| formula | space group | case | functional | remark | result |
|---|---|---|---|---|---|
| γ′-Ni3Al | Pm-3m | Sb substituting for Al, 1 in 8 | DFT (PBEsol) | doubtful: the average over energy may be far from the value at the Fermi level itself, and can even change the other way | degree of spin polarisation around E_F -18.78 % |
| AlCeCu | P-62m | (10-10) face, 5.9 Å thick layer | PBEsol+SOC | - | surface energy per unit area 1.5 J m⁻² |
| Cd3S4TeZn2 | Imm2 | neutral vacant cadmium site (site 3 of 3), 30-atom supercell, referenced to the pure elements | DFT (PBEsol) | - | formation enthalpy 3.6 eV |
| Ga3InN2Sb2 | R3m | (11-20) face, 9.5 Å thick layer | DFT (PBEsol) | - | near-Fermi-level density of states (DOS, window half-width ≈ 0.2 eV) 0.076 states/eV per atom |